DFT results

HSE12s run on BaNbS₃ (#221), ε_biax = +1% in the (001) plane finished: computed band gap = 0.0 eV